DFT results

optB86b-vdW on r²SCAN geometries predicts that vacancy-mediated migration of In in molybdenum monocarbide (P6̄m2) (Mo sublattice, paired with V_Mo, rich limits at the elemental references or the onset of spontaneous vacancy formation, other compounds not considered) (remark: the same calculation in r2SCAN missed its lab check; diffusion in real samples may be far faster) has an activation energy of diffusion with equilibrium vacancies, Mo-rich of 8.88 eV and an activation energy of diffusion with equilibrium vacancies, C-rich of 8.43 eV.

r²SCAN+rVV10 predicts that interstitial P in Al2SbAs (P-4m2) (an ordered alloy) has a Bader charge of the P atom in charge state +1 of -1.13 e, a Bader charge of the P atom in charge state 0 of -1.37 e and a Bader charge of the P atom in charge state -1 of -1.61 e.

r²SCAN+rVV10 predicts that the reaction N-H* + Si3H8 → N-SiH2(SiH3)* + SiH4 (first ligand exchange) on β-Si₃N₄(0001) with respective NH₂ and NH surface densities of 6.0 and 6.0 nm⁻² (1.50 nm² supercell) (remark: the saddle covers only part of the step) has a change in outward electric dipole moment per cell on forming the activated complex from the unreacted surface of -0.80 e Å, a net charge on the reacting N atom from Hirshfeld population analysis of the transition state of -0.22 e and a net charge on the reacting H atom from Hirshfeld population analysis of the transition state of 0.03 e.

DFT-r2SCAN gives interstitial Ru in Ru₂Si (Pnma) (remark: not checked against measurements; its lowest form is Ru on Si's site plus Si interstitial; the path runs obliquely to this direction) a migration volume along c of 1.4 Å3, an effective attempt frequency from the Vineyard formula, c direction of 19 THz and a modulus of the saddle-point imaginary phonon frequency for c-axis migration of 1.6 THz.

rev-vdW-DF2 predicts that an ordered monolayer of the carboxylic acid C12H25NO2 (R-COOH → RCOO* + ½ H2, R = 11-aminoundecyl) on bare Au(111) (5.49 molecules per nm², 2 per cell) (remark: not checked against measurements; without the herringbone reconstruction) has an energy change per molecule on reaction of the gas with the uncoated surface (negative if energy is released) of -0.80 eV, an energy change per unit area on reaction of the gas with the uncoated surface (negative if energy is released) of -4.4 eV/nm² and a bare-substrate work function of 5.47 eV.

ωB97M-V/SMD//B3LYP-D4 predicts that the HO₂⁻(aq) oxidation of the Si–C bond of the SiC or SiCO cluster model Si(OH)F₂–CH₂SiH₃ (3 additional explicit water molecules, 1 M etchant, stepwise oxidation) (remark: this method missed its lab check; B3LYP-D4 and ωB97M-V disagree, so the saddle may be misplaced; probably too high, as this functional overestimates saddles with a long O-O bond) has a gas-phase electronic contribution to the activation free energy at 25 °C of 162.5 kJ/mol, a solvation contribution to the Gibbs free energy of activation (implicit solvent, 25 °C) of -20.8 kJ/mol, a zero-point vibrational energy (ZPVE) contribution to the Gibbs energy of activation at 25 °C of -15.7 kJ/mol, a thermal enthalpy part of the Gibbs energy barrier at 25 °C of 3.2 kJ/mol and an entropic barrier −TΔS‡ at 25 °C of -7.5 kJ/mol.

DFT-HSE06 gives the Ge–N complex (Ge_Ga–Nᵢ) in hexagonal gallium nitride (charge +1, spin 1/2, about C1 symmetry, nucleus: Ga with 4 N at 1.90 to 1.93 Å, 1.9 Å from the atom with the most spin) a C_Q(⁶⁹Ga) of 23.7 MHz, an asymmetry parameter of the electric-field-gradient (EFG) tensor of 0.30, a spin density integrated over the atom's Voronoi cell of 0.009 electrons, an integrated p spin density inside the atomic PAW sphere of 0.006 electrons and an atomic d spin population ρ_d (PAW sphere) of 0.008 electrons.

DFT-r2SCAN gives an In atom (bonded to 4 O; to 5 O without the defect; 2.33 Å from the defect) at an O vacancy (charge 0; the missing O was bonded to 3 In and 1 Ga; nearest metals Ga at 1.6 Å, In at 2.1 Å, In at 2.3 Å, In at 2.6 Å and In at 3.2 Å) in amorphous In-Ga oxide (In:Ga = 1:1) (remark: not checked against measurements; a learned potential made the glass; with the core hole its sign may differ) an In 1s XPS binding energy shift (initial-state approximation) referenced to the mean of all In sites in the defect-free film of 0.26 eV and a defect-induced initial-state shift in the In 1s binding energy of the same atom of 0.20 eV.

PBEsol on r²SCAN geometries gives vacancy-mediated migration of Zr in ruthenium aluminide (Pm3̄m) (Al sublattice, paired with V_Al, rich limits at the elemental references or the onset of spontaneous vacancy formation, other compounds not considered) (remark: the same calculation in r2SCAN missed its lab check; a structure wasn't relaxed in its final electronic state; an upper bound; the vacancy wasn't relaxed in its final electronic state; diffusion in real samples may be far faster) an activation energy of diffusion with equilibrium vacancies, Ru-rich of 5.71 eV and an activation energy of diffusion with equilibrium vacancies, Al-rich of 6.97 eV.

r²SCAN ΔSCF on r²SCAN+rVV10 geometries predicts that a C atom (bonded to H and 2 C; C-C 1.36 to 1.49 Å) of intact adsorbed aniline on bare Si(111), with adatoms and rest atoms (2×2) (θ = 0.65 nm⁻²) (remark: not checked against measurements; the real surface's full reconstruction is left out) has a core-level C 1s binding-energy shift (relative to C bonded to H and 2 C in gaseous aniline, 1.39 and 1.40 Å from its heavy neighbours) of -1.51 eV, an initial-state part of the C 1s shift (relative to C bonded to H and 2 C in gaseous aniline, 1.39 and 1.40 Å from its heavy neighbours) of 0.56 eV and a final-state (screening) part of the C 1s shift (relative to C bonded to H and 2 C in gaseous aniline, 1.39 and 1.40 Å from its heavy neighbours) of -2.07 eV.

DFT-r2SCAN gives an O atom (bonded to 4 Zn; 3.89 Å from the defect) at interstitial H (charge -1; as a hydroxyl; nearest metals Zn at 2.4 Å, Zn at 2.5 Å, Zn at 2.5 Å, Zn at 2.8 Å and Zn at 3.1 Å) in amorphous GaZnO_x (Ga/Zn = 1/5) (remark: not checked against measurements; a learned potential made the glass; it may ionize in a larger cell; metals trap two of the electrons, and in HSE06 such forms are almost never as stable as charge +1; without the cell's charged background, about 0.2 eV higher per unit of positive charge; with the core hole its sign may differ) an O 1s XPS binding energy shift (initial-state approximation) referenced to the mean of all O sites in the defect-free film of -0.51 eV and a defect-induced initial-state shift in the O 1s binding energy of the same atom of -0.07 eV.

DD-PBE0 on HSE06 geometries gives the Mg–Ti complex (Mg_Hf–Ti_Hf) in ordered Hf₀.₅Zr₀.₅O₂ (Pc) (polar orthorhombic phase, Hf and Zr in alternate (001) planes, charge -1, spin 1/2, about C1 symmetry, nucleus: Mg with 6 O at 2.08 to 2.34 Å, part of the defect, 2.1 Å from the atom with the most spin) (remark: this charge is never the stable one; the isotropic part lacks core polarization) an isotropic hyperfine constant a(²⁵Mg) of 2.80 MHz and an axial component b of the ²⁵Mg hyperfine tensor (A_∥ = A_iso + 2b) of -0.25 MHz.